Simulation summary

complex of one Ti impurity and an adjacent vacancy (CN = 4 vacant site) in polar-phase HfO2 with Δμ(O) = −2 eV; r2SCAN (Freysoldt); relaxation energy for the first trapped electron: 1.03 eV; vertical excitation energy of the first trapped electron to the conduction band edge: 3.32 eV; E_binding: 0.407 eV